NbSi4C5 [P3m1] by GGA-PBE (remark: without LO-TO splitting) -> highest-frequency Γ mode without LO–TO splitting 846 1/cm
MnCo2 [P-3m1, no. 164] by MEAM (force field) (remark: without LO-TO splitting) -> highest-frequency Γ mode without LO–TO splitting 237 1/cm